When HfTaN [#31] is calculated with DFT (PBEsol), the energy of formation is -1.21 eV/atom. We ran r2SCAN meta-GGA on ordered W0.25Mo0.75N [#164] and found that its energy of formation is -0.43 eV/atom. We ran MACE-MPA-0 (machine-learned potential) on Zr2NiSi2 [#71] and found that its energy of formation is -0.90 eV/atom. When SrVNO2 [#46] is calculated with DFT-LDA (remark: doubtful: it includes the strain energy of another functional's geometry), the energy of formation is -2.47 eV/atom. When TiNi2Pb [#225] is calculated with optB88-vdW, the energy of formation is -0.14 eV/atom. We ran vdW-DF3-opt2 on Cs2TlIrCl6 [#225] and found that its energy of formation is -1.42 eV/atom. We ran DFT (PBEsol) on SrZnIn2Sn [#107] and found that its energy of formation is -0.34 eV/atom. When Cu2ScInS3Te [#1] is calculated with r²SCAN+SOC, the energy of formation is -0.88 eV/atom.